Formula & Symmetry & System & Theory & Calculated Eg [eV] & observed \\
\hline
orthorhombic BeMg3C8 & Immm & - & rVV10 & 2.49 & - \\
rhombohedral Zn5S2Se2Te & R3m & (10-10) plane strained biaxially by -1.5% & HSE06 & 1.23 & - \\
MgRu2Al3 & P4/mmm & - & OFR2 & 0.00 & - \\
rhombohedral CuGeSbTe & R3m & in the CuGeAsTe lattice & HSE12s & 0.00 & - \\
monoclinic ZnAg2SiSSe3 & Cm & - & HSE06 & 1.57 & - \\
chalcopyrite GaAgTe2 & - & shear strain of +2.4% between the [100] and [001] directions & HSE06 & 1.17 & unstrained GaAgTe2 (chalcopyrite, I-42d): band gap = 1.31 eV (300 K, direct) \\
NiGe & P4/nmm & - & HISS & 0.00 & - \\
tetragonal Ta2NbZrGe2 & P4mm & - & HSEsol & 0.00 & - \\
orthorhombic ordered Mg0.75Cd0.25O & Pmmm & +1.5% strain applied along the [100] axis & r2SCAN & 2.50 & - \\
LaBiAl2O6 & Imm2 & -3% uniaxial strain along [100] & TASK & 4.70 & - \\
trigonal SnGe4Si & P3m1 & - & PBEsol & 0.00 & - \\
monoclinic HfTlS2Cl & P21/m & +1.5% strain applied along the [010] axis & HISS & 2.58 & - \\
CuSnCl6 & R-3 & - & r2SCAN & 0.00 & - \\
tetragonal Ag2BaS2 & I41/amd & - & r2SCAN & 2.47 & - \\
monoclinic Y2Ba2O5 & C2/m & - & HSE06 & 4.38 & - \\
monoclinic Ga2Cu2SeS3 & C2 & - & HSEsol & 1.99 & CuGaS1.5Se0.5 (alloy, I-42d): optical gap = 2.14 eV (absorption) \\